crystal	symmetry	method	largest atomic moment [μB]	magnetisation [T]	lead of parallel spins over the best other order [meV per magnetic atom]
Cu2FeS4	P-42m	PBE	1.40	0.00	-70